Calculated properties

| crystal | symmetry | system | method | calculated E_g^dir [eV] | E(ε) − E(0) [meV per atom] | mean in-plane stress σ_∥ (positive = tensile) [GPa] |
|---|---|---|---|---|---|---|
| Li3YSc2S3Te3 | No. 157 | biaxial ε_∥ = +1.6%, (10-10) plane | HSE06 | 2.374 | 3.349 | 1.339 |